DFT results

compound; space group; case; method; remark; result
hydroxylated (-111) surface of monoclinic ZrO2 with 4.5 bridging OH groups per nm²; -; "surface Zr atom (bonded to 6 O, and to O of the adsorbate; 1.3 Å below the adsorbate-free surface's top heavy atom) beside the adsorbed product of the step O-HfCl3* + H2O → O-HfCl2(OH)* + HCl (earlier: HfCl4 binds at O-H and loses Cl as HCl), at a coverage of 0.75/nm²"; PBEsol ΔSCF on r2SCAN+rVV10 geometries; "its lab check passed, but had no case like this; its calibration, in a metal, may not carry over; the product may have lower forms; less sure for a transition metal in a compound"; zirconium 3d5/2 ionisation energy referred to the adsorbate-free surface's vacuum level after calibration against a single measured line 185.86 eV
gas-phase reaction PCl2(NEtMe) → PCl2 + NEtMe; -; -; a collision-limit estimate on ωB97M(2)//PBE0-D3(BJ); not checked against measurements; "upper limit of log10 k∞ (k∞ in s⁻¹) at 200 °C -14.5; upper limit of log10 k∞ (k∞ in s⁻¹) at 300 °C -8.6; upper limit of log10 k∞ (k∞ in s⁻¹) at 400 °C -4.4"
gas-phase SiF3Br fragmenting into SiF2Br and atomic fluorine; -; -; r2SCAN-D4//ωB97X-D3(BJ); not checked against measurements; bond dissociation energy at 0 K 6.65 eV
hydroxylated h-La2O3(0001) with 10.0 OH nm⁻²; -; reaction OH* + BuSH → SBu* + H2O (BuSH = butanethiol), A = 1.20 nm² per cell; ωB97M-V//r2SCAN+rVV10; "not checked against measurements; the slab has a lower form; the surface has many forms, and lower ones may exist"; "energy of the adsorbed products relative to the separated reactants -1.04 eV; reaction energy from the separated reactants to the separated products -0.32 eV; reaction energy for desorption of the gaseous product 0.71 eV"
a shorted capacitor of wurtzite Al0.67Sc0.33N (0001) between Cu(111) electrodes; -; 8 cation planes thick, ordered alloy with zigzag chains of the rarer cation, fcc Cu strained to fit the film, abrupt single-domain model, at the interface that the polarization points toward; r2SCAN+rVV10; not checked against measurements; "density of atomic contacts across the interface between film-side Al and electrode-side Cu 18.1 per nm²; min. contact length (film Al to electrode Cu) 2.58 Å; average contact length d_avg from aluminum in the film to copper in the electrode 2.78 Å; density of atomic contacts across the interface between film-side Sc and electrode-side Cu 16.9 per nm²; min. contact length (film Sc to electrode Cu) 2.66 Å; average contact length d_avg from scandium in the film to copper in the electrode 3.14 Å"
lithium monoboride (LiB); No. 194; r2SCAN-relaxed structure; DFT (PBEsol); the lattice has imaginary phonons at 295 K in one or more functionals; "areal ballistic conductance for transport normal to the (0001) plane 0.733 ×10¹⁵ S/m²; areal ballistic conductance for transport normal to the (10-10) plane 0.212 ×10¹⁵ S/m²; areal ballistic conductance for transport normal to the (11-20) plane 0.216 ×10¹⁵ S/m²; areal ballistic conductance for transport normal to the (10-11) plane 0.555 ×10¹⁵ S/m²"
gas-phase reaction SiF3(dmp) → SiF3 + dmp; -; dmp: 3-dimethylaminopropyl; PBE0-D3(BJ); not checked against measurements; "bond-breaking enthalpy at 298 K 414.1 kJ mol⁻¹; reaction entropy at 298 K and 1 bar 221 J/(mol K)"
the gas-phase ion-pair formation e⁻ + B(vinyl)2 → B(vinyl)⁺ + C2H3⁻ + e⁻; -; -; ωB97M-V//ωB97X-D3(BJ); not checked against measurements; Eth (thermochemical, 0 K) 11.87 eV
m-hafnia; -; Ca_Hf–N_O center, charge +1, at a 3-fold site of O, C1 symmetry, local vibrational mode: the only one, mainly a stretch of O-N; r2SCAN meta-GGA; its lab check passed, but had no case like this; "ν_harm 1373 cm^-1; harmonic vibrational frequency with the defect's ¹⁴N replaced by ¹⁵N 1348 cm^-1; harmonic vibrational frequency with ¹⁸O substituted for ¹⁶O at an O site 1.27 Å from the defect N atom 1339 cm^-1"
bare W(110) versus amorphous Si3N4 with 4.3 NH2 and 4.3 NH per nm²; -; "initial uptake of Mo(CO)6 after the inhibitor 1,3-dimethylimidazol-2-ylidene (100 Pa; a layer with a one-molecule gap in each cell wherever it stays), precursor at 10 Pa"; transition-state theory on r2SCAN+rVV10 (no better than guessing on published processes); "this method missed its lab check on sticking probabilities; first steps on ideal surfaces, not a film's selectivity; one patch of a glass that a learned potential made; the slab has a lower form; this approach missed its lab check on selectivity; uptake on W(110) may be too high"; "log10[uptake rate on W(110) / uptake rate on Si3N4] at 150 °C 11.8; log10[uptake rate on W(110) / uptake rate on Si3N4] at 250 °C 10.3; log10[uptake rate on W(110) / uptake rate on Si3N4] at 350 °C 9.3"
β-Ga2O3; C2/m; N on O's site next to N on O's site, charge +1, spin 1/2, on the O site with 3 Ga at a mean 1.87 Å and the O site with 3 Ga at a mean 1.87 Å, about C2h symmetry, nucleus: Ga with 4 O at 1.83 to 1.86 Å, 4.16 Å from the atom with the most spin, mean of 4 alike; r2SCAN on HSE06 geometries; this charge is never the stable one; "CQ(⁶⁹Ga) 16.2 MHz; ∫(ρ↑ − ρ↓) dV over the atom's Voronoi cell 0.000 electrons"
dissociation of adsorbed N(CH3)2 into adsorbed CH3NCH2 and H on W(110); -; -; rev-vdW-DF2; not checked against measurements; reaction energy with each species adsorbed separately -0.93 eV
AuAl2; Fm-3m; C on Al's site; r2SCAN meta-GGA; not checked against measurements; "formation energy above that of the most favorable C site, at the Au-rich extreme where the formation energy of a native defect falls to zero 1.73 eV; formation energy above that of the most favorable C site, at the Al-rich extreme where the formation energy of a native defect falls to zero 3.85 eV; ΔEf relative to the most stable C site (midpoint chemical potentials) 2.46 eV"
a-Ga-Zn-O (cation ratio Ga:Zn = 1:1); -; "Zn atom (neighbours O at 1.94, 2.00, 2.04 and 2.44 Å; nearest metal Ga at 2.65 Å; 2.19 Å from the defect) at an O vacancy (charge +1; the missing O was bonded to 1 Ga and 2 Zn; nearest metals Ga at 1.5 Å, Zn at 2.1 Å, Zn at 2.2 Å, Ga at 2.9 Å and Ga at 3.2 Å)"; r2SCAN meta-GGA; "not checked against measurements; a learned potential made the glass; the isotropic part lacks core polarization; this form is never the stable one in HSE06"; "⁶⁷Zn Fermi contact coupling constant 226 MHz; ⁶⁷Zn hyperfine coupling Axx (smallest-magnitude principal value) 216 MHz; intermediate-magnitude principal value of the ⁶⁷Zn hyperfine tensor 220 MHz; largest-magnitude ⁶⁷Zn A-tensor principal component 242 MHz"
reactant complex of the gas-phase reaction Hf(CH3O)(MeCp)2(CH3) + cyclo[OSiH2OSiH2] → Hf(OSiH2OSiH2OCH3)(MeCp)2(CH3); -; "singlet; second reactant: a molecular model of a siloxane ring of two Si; surface modeled: silica"; ωB97X-D3(BJ); -; "Hf–O separation for the bond that undergoes scission in the reaction 2.20 Å; Mayer bond order for the hafnium–oxygen bond that undergoes cleavage in the reaction 0.39; Si–O separation for the bond that undergoes scission in the reaction 1.72 Å; Mayer bond order for the silicon–oxygen bond that undergoes cleavage in the reaction 0.97; r_Hf–O (bond formed during the reaction) 4.12 Å; Hf–O Mayer BO (bond made in the reaction) 0.00"
alpha-Ti; P63/mmc; Ru on Ti's site; DFT (PBEsol); this method missed its lab check; "ΔEf at a hydrostatic volume change ΔV/V0 = -1.5% -53 meV; ΔEf at a hydrostatic volume change ΔV/V0 = +1.5% 51 meV; change in defect formation energy at -2% biaxial strain in the (001) plane -66 meV; change in defect formation energy at +2% biaxial strain in the (001) plane 11 meV; strain-induced shift in formation energy for the lowest-energy defect orientation, uniaxial stress along [100], -1% strain -56 meV; strain-induced shift in formation energy for the lowest-energy defect orientation, uniaxial stress along [100], +1% strain -83 meV"
the first transition state in the aqueous cleavage of the Si-Si bond of Si(SiH3)2(OH)-SiH3 (a cluster model of silicon) by HF with H3O⁺; -; "3 further explicit waters, etchant at 1 mol/L, its parts already together, associative path; at this point: Si-F forms and 3 H transfers"; ωB97M-V/SMD//B3LYP-D4; -; "WBI(Si–Si_leaving) 0.88; IAO partial charge of the central Si 0.62 e; q_IAO(leaving Si) 0.23 e; Wiberg index for the partially formed Si-F bond 0.23"
PtAl; No. 198; Pt-Al divacancy; RPBE; not checked against measurements; association energy (positive if bound) for Al vacancy and Pt vacancy 0.29 eV
gaseous GaBr3(CO); -; name: tribromo(carbonyl)gallium; ωB97M-V without VV10//ωB97X-D3(BJ); -; magnitude of the dipole moment 2.55 D
the reaction CH2CC* → CH2C* + C* on Ru(0001); -; -; harmonic transition-state theory on r2SCAN+rVV10//rev-vdW-DF2; the same calculation in rev-vdW-DF2 missed its lab check on barriers; "base-10 logarithm of the forward reaction rate constant in s⁻¹ at 200 °C 2.3; base-10 logarithm of the forward reaction rate constant in s⁻¹ at 300 °C 4.1; base-10 logarithm of the forward reaction rate constant in s⁻¹ at 400 °C 5.4; lg(k_rev/s⁻¹) at 300 °C, site-normalised, unit coverages -1.6"
the gas-phase dissociative ionization e⁻ + nHexNH2 → CH3CH2CH2CH2CH2CH2 + NH2⁺ + 2 e⁻; -; parent molecule: hexylamine; PBE0-D3(BJ)//ωB97X-D3(BJ); -; Eth (thermochemical, 0 K) 14.61 eV
hydrogen substituted on the oxygen site at the 180° domain wall on (100) in ferroelectric Pca2_1 Hf0.5Zr0.5O2; -; with the tetragonal pattern reversed and the polar layers in register, cations ordered in planes that alternate along c, charge +1, defect at (0.25, 0.75, 0.25) of the non-polar parent's cell, 3-fold O site, one defect per 51 Å² of wall; r2SCAN on r2SCAN+rVV10 geometries; "not checked against measurements; the two domains differ here, though by symmetry they shouldn't; uncorrected for its images' field, which can attract the wall"; defect energy offset between the two domains, magnitude 0.038 eV
amorphous mixed oxide of indium, gallium and zinc in the atomic proportions 1:3:2; -; "O atom (neighbours Ga at 1.85 Å (which has 4 O), Zn at 2.05 Å (5 O), In at 2.19 Å (4 O), In at 2.39 Å (6 O); 2.62 Å from the defect) at interstitial H (charge -1; as H on metal; nearest metals In at 1.8 Å, Zn at 2.0 Å, In at 2.8 Å, Ga at 2.9 Å and Zn at 3.2 Å)"; HSE06 on r2SCAN geometries; "such values missed their lab check; a learned potential made the glass; usually not the lowest form at this charge"; "¹⁷O quadrupolar coupling constant C_Q -2.92 MHz; electric field gradient asymmetry parameter 0.36"
a-InGaZnO4 (cooling rate 270 K/ps); -; "O atom (bonded to 3 In; 3.84 Å from the defect) at interstitial H (charge +1; as a hydroxyl; nearest metals Ga at 2.3 Å, In at 2.5 Å, Ga at 2.5 Å, Zn at 2.6 Å and Ga at 2.7 Å)"; LAK on r2SCAN geometries; "such values missed their lab check; a learned potential made the glass"; ¹⁷O quadrupolar coupling constant C_Q 3.92 MHz
Si-C bond-breaking step in wet etching of low-k OSG (modeled by the SiF3-CH3 cluster) by aqueous F⁻; -; 2 extra explicit H2O, [etchant] = 1 M, associative pathway; r2SCAN-D4/SMD//B3LYP-D4; this method missed its lab check; "Gibbs energy of activation at 25 °C taken as the largest increase from the reactants or any preceding minimum 115.6 kJ mol⁻¹; log10(k_Eyring/s⁻¹) per bond at 25 °C with 1 mol/L etchant -7.5"
CH3CH(ads) → CH2CH(ads) + H(ads) on RhAl(110) with mixed Al/Rh termination; -; -; harmonic transition-state theory on r2SCAN+rVV10//rev-vdW-DF2; the same calculation in rev-vdW-DF2 missed its lab check on barriers; "base-10 logarithm of the forward reaction rate constant in s⁻¹ at 200 °C 9.4; base-10 logarithm of the forward reaction rate constant in s⁻¹ at 300 °C 10.0; base-10 logarithm of the forward reaction rate constant in s⁻¹ at 400 °C 10.4; lg(k_rev/s⁻¹) at 300 °C, site-normalised, unit coverages 5.4"
bare Cu(111) slab; -; reaction HfCp2Cl2 → Hf(C5H5)Cl2* + C5H5* (HfCp2Cl2 = dichlorobis(cyclopentadienyl)hafnium), A = 0.88 nm² per cell; optB88-vdW//r2SCAN+rVV10; "r2SCAN+rVV10 missed its lab check on barriers; a higher saddle may lie on the way; crowded by its periodic images; the saddle covers only part of the step"; "reaction barrier from the adsorbed state 1.21 eV; energy of the transition state with respect to the separated reactants 0.27 eV"
Li2Tl; Cmcm; r2SCAN structure, axes a < c < b; LAK + Boltzmann transport with a constant mean free path; not checked against measurements; "transverse orbital magnetoresistance ratio averaged over three axes for field times mean free path of 100 T nm 1.6 %; transverse orbital magnetoresistance ratio averaged over three axes for field times mean free path of 1000 T nm 37 %; longitudinal Lorentz-force magnetoresistance Δρ/ρ0 (three-axis mean, B × mean free path = 100 T nm) 0.50 %; longitudinal Lorentz-force magnetoresistance Δρ/ρ0 (three-axis mean, B × mean free path = 1000 T nm) 14 %"
gaseous Si(NHtBu); -; name: (tert-butylamido)silicon; ωB97M-V//ωB97X-D3(BJ); not checked against measurements; "IE_v 6.22 eV; adiabatic ionization energy 6.05 eV"
gaseous SnMeEt; -; name: ethyl(methyl)tin; ωB97M-V//ωB97X-D3(BJ); not checked against measurements; "IE_v 7.82 eV; adiabatic ionization energy 7.50 eV; EA_vert 0.67 eV; AEA 0.75 eV; VDE of the anion 0.79 eV"
borosilicate glass with four B to 15 Si (modelled as Si30B8O72); -; reaction Si-O + HF → Si-F + H-O of one molecule with one Si-O bond, at one 1.63 Å bond picked as typical, with the attacked Si bonded to 4 O, and the leaving O to 2 Si at an angle of 126° to the bond; transition-state theory on r2SCAN+rVV10; "not checked against measurements; the glass is a bond-switching model; may be several orders of magnitude too high; the highest of 2 saddles; no tunnelling or back reaction"; "log10 of the rate constant in s⁻¹ from the pre-reaction complex at 25 °C -9.6; log10(r/s⁻¹) for the per-bond rate r at 25 °C and an equilibrium gas pressure of 1 bar -10.6"
reaction Ti(CH3CH(CH2)CH3)(CH3)Cl2* + H* → Ti(CH3)Cl2* + CH3CH(CH3)CH3* on Al-terminated γ-TiAl(110); -; -; harmonic transition-state theory on r2SCAN+rVV10//rev-vdW-DF2; "the same calculation in rev-vdW-DF2 missed its lab check on barriers; the energy of spin polarization is rev-vdW-DF2's; a much lower path may exist; the slab's lower magnetic state isn't used"; lg(k_rev/s⁻¹) at 300 °C, site-normalised, unit coverages 1.1